compound & case & theory & remark & energy relative to 0.75 anatase TiO2 + 0.25 rutile SnO2 [meV per formula unit] \\
\hline
anatase TiO$_2$/SnO$_2$ (001) superlattice & alternating 3 and 1 cation planes, zero stress & HSE06 on r2SCAN+rVV10 geometries & not checked against measurements & 116.0 \\